First-principles data

compound  space group  method  mass density [g/cm^3]
Pb2ZrVO6  I4mm  r2SCAN+U  7.96